We ran r2SCAN, from the Fermi surface on Nb3S2 in I4/mmm and found that its directionally averaged Drude plasma energy is 4.42 eV. When La₃Cu₃BiSb₃ in C2, #5 is calculated with perturbation theory (r2SCAN), the electronic dielectric constant supplied to AMSET is 22.7. We ran r2SCAN+rVV10 on HgPo in Pnnm, #58 and found that its K_0 is 29 GPa. When Pb₄Zr₃TiO₁₂ in Cm, #8 is calculated with HSE, the ΔE_f is -2.49 eV per atom. We ran r²SCAN on Zr₂TiO₃ in P6̄2m, #189 and found that its shear elastic modulus is 129 GPa and its tensile modulus is 324 GPa. When ordered Mg₀.₇₅Cd₀.₂₅Sb in P2₁, #4 (temperature: 300, bands: hse06, carriers: electrons, doping: 19) is calculated with phonons at Γ and the response to a field (r2SCAN+rVV10), the DC dielectric constant specified in the AMSET settings is 20.2 and the effective polar phonon frequency in energy units is 18 meV. We ran GGA-PBEsol on a (112̄0)-oriented Nb₄BAs₃ surface in P6₃/mmc, #194 and found that its E_surf is 2.56 J/m^2. When TcSi in P6̄m2, #187 is calculated with r²SCAN, the theoretical density is 7.49 g/cm^3, the decomposition energy (negative if stable) is 24 meV atom⁻¹, the cohesive energy (E_coh) is 5.96 eV per atom and the electronic density of states at the Fermi level N(E_F) is 0.28 per eV per atom. In experiments on TcSi (P213), the density is 7.848 g/cm³ (X-ray).